With r2SCAN, we obtain for Fe₆NiGe (C2/m) a magnetization of 2.10 T and a spin polarization at EF of -56 %.

Calculations on Ca₂PdAs₂ (C2/m) with r2SCAN yield a ρλ product along the least favorable axis of 81.3 ×10⁻¹⁶ Ω m².

Calculations on Cs₃BiV₂O₈ (P3̄m1) with r2SCAN yield a ⟨V_Bader⟩(Cs) of 34.2 Å^3, a ⟨V_Bader⟩(Bi) of 17.5 Å^3, a ⟨V_Bader⟩(V) of 7.5 Å^3 and a ⟨V_Bader⟩(O) of 17.5 Å^3.

Calculations on Sc2TaPt9 (P4/mmm) with r2SCAN yield a plasma energy ħω_p of 2.89 eV, an rms Fermi velocity ⟨v_F²⟩^(1/2) of 4.01 ×10⁵ m/s, a ρ0λ product of 26.4 ×10⁻¹⁶ Ω m², a minimum plasma frequency of 2.60 eV, a largest principal plasma frequency of 3.02 eV and a resistivity–mean free path product along the best axis of 25.0 ×10⁻¹⁶ Ω m².

Calculations on Sc₆ZnP₂Se₃ (C2/m) with r2SCAN yield a plasma energy ħω_p of 2.37 eV, an rms Fermi velocity ⟨v_F²⟩^(1/2) of 3.55 ×10⁵ m/s, a ρ0λ product of 33.2 ×10⁻¹⁶ Ω m², a minimum plasma frequency of 2.00 eV, a largest principal plasma frequency of 2.61 eV and a resistivity–mean free path product along the best axis of 27.2 ×10⁻¹⁶ Ω m².

With r2SCAN+rVV10, we obtain for KIn₂UCl₈ (P2/m) a hull distance of 151 meV/atom, an E_coh per atom of 3.59 eV/atom, a crystallographic density Dx of 3.41 g cm⁻³ and a formation energy per atom including spin-orbit coupling of -1.702 eV/atom.

Calculations on cerium tetraboride (P4/mbm) with r2SCAN yield a real part of the relative permittivity at 633 nm of 16 and an ε2 at 633 nm of 20.

With HSE06, we obtain for potassium tetrafluorochlorate (I4/mcm) a computed minimum direct energy gap of 5.56 eV and a computed band gap in the presence of spin-orbit coupling of 5.51 eV.

With r2SCAN, we obtain for GdNi₂Hg (Pmma) a magnitude of the Gd spin magnetic moment with spin-orbit coupling of 7.01 μ_B and a magnitude of the Ni spin magnetic moment with spin-orbit coupling of 0.18 μ_B.

With r2SCAN+rVV10, we obtain for HgInS (C2/m) a me* of 0.41 m0.

Calculations on MgTiPd2 (P4/mmm) with r2SCAN (remark: metallic, and in good metals electrons carry most of the heat) yield a B/G ratio of 3.71, a speed of sound (longitudinal) of 4.44 km/s, a S-wave velocity VS of 1.97 km/s, an average sound speed v_avg of 2.23 km/s, a Debye temperature of 263 K and a theoretical minimum κL of 0.73 W m-1 K-1.

With r2SCAN, we obtain for KBaB₅O₉ (P2₁/c) a m*h,b of 4.0 m0 and an effective mass of holes in the c direction of 5.9 m0.

Calculations on La₅Ag₂Au₅ (C2/m) with r2SCAN yield a real part of the relative permittivity at 633 nm of -8.7 and an ε2 at 633 nm of 12.

With r2SCAN+U+rVV10, we obtain for Na₂Mn₃Br₈ (R3̄m) an electron density-of-states effective mass of 7.1 m0, a NC (300 K) of 4.7e+20 cm^-3, a gap to the next-higher conduction band in the same spin channel of 0.00 eV, an effective mass (holes) of 2.6 m0, a hole DOS effective mass of 7.2 m0 and an effective density of states in the valence band at 300 K of 4.8e+20 cm^-3.

Calculations on Li₃ScI₆ (C2) with HSE06 yield a computed minimum direct energy gap of 3.43 eV, a computed band gap in the presence of spin-orbit coupling of 3.00 eV and a computed smallest same-k valence-to-conduction gap with SOC of 3.15 eV.

With r2SCAN, we obtain for MgCrON (P4/mmm) a largest magnetic moment from the spin density integrated over an atomic sphere of 2.29 μ_B.

Calculations on 1T-HfTe2 (P-3m1) with HSE06 yield a computed band gap in the presence of spin-orbit coupling of 0.00 eV.

With r2SCAN, we obtain for Ba₈RhAgAu₂ (P2/m) a ρλ product along the least favorable axis of 50.0 ×10⁻¹⁶ Ω m².

Calculations on TiNb₂Ir₉ (P4/mmm) with r2SCAN yield a DOS(EF) of 0.42 per eV per atom.

With r2SCAN, we obtain for BaCa₂YAu₄ (R3̄m) (remark: metallic, and in good metals electrons carry most of the heat) a B/G ratio of 2.13, a speed of sound (longitudinal) of 2.76 km/s, a S-wave velocity VS of 1.48 km/s, an average sound speed v_avg of 1.66 km/s, a Debye temperature of 166 K and a theoretical minimum κL of 0.36 W m-1 K-1.

Calculations on HfPdAu (C2/m) with r2SCAN yield a real part of the relative permittivity at 633 nm of 11 and an ε2 at 633 nm of 8.4.

Calculations on the 99Ru Mössbauer spectrum of MgCoRuO₆ (P3̄1c) with r2SCAN yield a Ru IS vs. Ru metal of 0.39 mm/s, a Ru quadrupole coupling constant of 0.33 mm/s, an electric field gradient (EFG) Vzz at ruthenium nuclei of 4.22 ×10²¹ V/m² and an electric field gradient asymmetry η at the ruthenium nucleus of 0.00.

With r2SCAN, we obtain for CaAgSi (P6̄m2) a volume per atom of 21.1 Å^3/atom.

Calculations on C₆H₆N₄S₄ (C2/c) with r2SCAN+rVV10 yield a splitting of the top two valence bands of 0.00 eV.

Calculations on Sr₃Ti₂VO₈ (P3̄m1) with r2SCAN+U yield an average Bader charge of Sr of 1.62 e, an average Bader charge of Ti of 2.19 e, an average Bader charge of V of 1.60 e and an average Bader charge of O of -1.36 e.

With HSE06, we obtain for Pb2O3 (Pmn21) a computed minimum direct energy gap of 1.25 eV, a computed band gap in the presence of spin-orbit coupling of 0.88 eV and a computed smallest same-k valence-to-conduction gap with SOC of 1.24 eV.

With HSE06, we obtain for Ca5Sb3O (I4/mcm) a computed band gap in the presence of spin-orbit coupling of 0.00 eV.

Calculations on Ca2RhSi (R3m) with r2SCAN+rVV10 yield an electric field gradient (EFG) Vzz at rhodium nuclei of 5.77 ×10²¹ V/m², an electric field gradient asymmetry η at the rhodium nucleus of 0.00, an electric field gradient (EFG) Vzz at silicon nuclei of 5.06 ×10²¹ V/m² and an electric field gradient asymmetry η at the silicon nucleus of 0.00.

Calculations on Rh₂Al (Cmcm) with r2SCAN yield a reflectivity at 450 nm of 57 %, a reflectivity at 550 nm of 61 %, a reflectivity at 633 nm of 66 % and a reflectivity at 650 nm of 66 %.

Calculations on K4Pu3HfTe8 (R-3m) with r2SCAN+rVV10 yield a net magnetization of 1.00 μB per atom.

Calculations on BaTm₆Ge₇O₂₄ (P2₁/m) with r2SCAN yield an electron density-of-states effective mass of 0.44 m0, a NC (300 K) of 7.4e+18 cm^-3, a ΔE to next CB of 0.05 eV, an effective mass (holes) of 12 m0, a hole DOS effective mass of 9.1 m0 and an effective density of states in the valence band at 300 K of 6.9e+20 cm^-3.

Calculations on VIr₂Pd (Amm2) with r2SCAN yield an average Bader charge of V of 1.37 e, an average Bader charge of Ir of -0.54 e and an average Bader charge of Pd of -0.30 e.